Calculated properties

Calculations on antipolar orthorhombic (Pbca) Hf0.75Zr0.25O2 with Ti on 3.12% of the cation sites (stress-free, one quasi-random Hf23Zr8TiO64 cell) with r2SCAN+rVV10 yield a Bader charge of Ti (average) of 2.36 e, a Bader charge of Hf (average) of 2.73 e, a Bader charge of Zr (average) of 2.69 e and a Bader charge of O (average) of -1.35 e.